Crystal & System & Theory & Minimum N-Cu distance between adsorbate N and surface Cu [angstrom] & Largest Δd(C-N) on adsorption [angstrom] & Largest Δd(N-H) on adsorption [angstrom] & Maximum change in C–C bond length upon adsorption [angstrom] \\
\hline
N,N'-di-tert-butylacetamidine adsorbed on bare Cu(111) & undissociated, 0.67 molecules/nm² & r2SCAN+rVV10 & 2.30 & 0.068 & 0.012 & -0.011 \\